Computed values

HSE06-D3(BJ)//r2SCAN+rVV10 with a CCSD(T) cluster correction run on α-cristobalite SiO2(101) surface with 4.9 single silanol groups/nm², reaction O-H* + BCl3 + MeNH2 → O-BCl2* + MeNH2·HCl (first ligand exchange), cell area 1.63 nm² (remark: not checked against measurements) finished: coadsorption energy of both molecules in the pre-reaction state, negative when bound = -2.31 eV, E(separated products) − E(separated reactants) = -1.10 eV, reaction energy ΔE from non-interacting reactants to adsorbed products, desorption not included = -2.55 eV, energy cost of releasing the product molecule from the surface into the gas phase = 1.45 eV
HSE06-D3(BJ)//r2SCAN+rVV10 run on Si0.5Ge0.5(100) with Si–OH and Ge–H on every dimer, alternating between the two sides of the row, etch step (*Ge)2(*GeH)Si(OH) + HF(g) + HF(g) → (*Ge)2(*GeH)SiF + HF(g) + H2O(g) (HF replacing OH, with a second HF as the proton's relay), attack on the 1.66 Å bond of the Si with pre-reaction bonds to O (1.66 Å) and Ge (2.39, 2.39, 2.46 Å), in a cell of 1.22 nm² (remark: not checked against measurements; one random arrangement of the alloy) finished: total binding energy of the two coadsorbed reactants relative to the free molecules and surface (negative if bound) = -1.29 eV
RPBE//r2SCAN+rVV10 run on GaN(10-10), with one F on each top Ga and one H on each top N, etch step *GaF + *NH + HF(g) + H2O(g) → *GaF-F + *NH-H + H2O(g) (HF splitting its H-F bond over GaF and NH, with H2O as the proton's relay), 0.99 nm² cell (remark: not checked against measurements) finished: total binding energy of the two coadsorbed reactants relative to the free molecules and surface (negative if bound) = -0.64 eV, E(separated products) − E(separated reactants) = 1.41 eV, adsorbed product complex energy with respect to the isolated reactants = 1.30 eV, energy required to desorb the volatile reaction product = 0.11 eV
HSE06-D3(BJ)//r2SCAN+rVV10 with a CCSD(T) cluster correction run on (0001) surface of β-Si3N4 terminated by NH2 (6.0 nm⁻²) and NH (6.0 nm⁻²), etch step (*N)2(*NH)SiF + HF(g) + H2O(g) → (*N)2SiF2···*NH2 + H2O(g) (HF adding across the Si-N back bond (to *NH), with H2O as the proton's relay; biaxially strained by +4%), cell area 1.62 nm² (remark: not checked against measurements) finished: total binding energy of the two coadsorbed reactants relative to the free molecules and surface (negative if bound) = -1.28 eV
r2SCAN+rVV10 run on amorphous Si2N2O with 1.7 NH2, 3.4 OH and 3.4 NH per nm², etch step (*N)(*O)2Si(OH) + H2O(g) + H2O(g) → (*N)(*O)Si(OH)2 + *OH + H2O(g) (H2O breaking the Si-O back bond, with a second H2O as the proton's relay), at the Si that starts bonded to O at 1.62, O at 1.63, O at 1.63 and N at 1.71 Å, whose 1.63 Å bond breaks, 1.18 nm² cell (remark: not checked against measurements; one patch of a glass that a learned potential made; one site of one small amorphous model; the surface is metastable, as it has a lower form) finished: total binding energy of the two coadsorbed reactants relative to the free molecules and surface (negative if bound) = -1.61 eV, ΔE_r for the most favorable site identified (isolated reactants → isolated products) = -0.34 eV
HSE06-D3(BJ)//r2SCAN+rVV10 run on H-Si(111) surface with each top Si atom singly terminated, etch step (*Si)3Si(OH) + H2O(g) + NH3(g) → (*Si)2Si(OH)2 + *SiH + NH3(g) (H2O breaking the Si-Si back bond, with NH3 as the proton's relay), cell area 1.15 nm² (remark: not checked against measurements) finished: total binding energy of the two coadsorbed reactants relative to the free molecules and surface (negative if bound) = -0.97 eV, E(separated products) − E(separated reactants) = -0.03 eV, adsorbed product complex energy with respect to the isolated reactants = -0.23 eV, energy required to desorb the volatile reaction product = 0.20 eV
r2SCAN+rVV10 run on GaAs(110) with one OH on each top Ga and one H on each top As, etch step *Ga + *OH + HF(g) + NH3(g) → *Ga-F + H2O(g) + NH3(g) (HF turning OH into H2O, with NH3 as the proton's relay), 1.35 nm² supercell (remark: not checked against measurements; the surface is metastable, as it has a lower form) finished: total binding energy of the two co-adsorbed molecules before reaction (negative if bound) = -1.39 eV, E_rxn, isolated reactants to isolated products = -0.40 eV, final-state energy before desorption, relative to the separated reactants = -1.70 eV, desorption energy (E_des) of both product molecules = 1.30 eV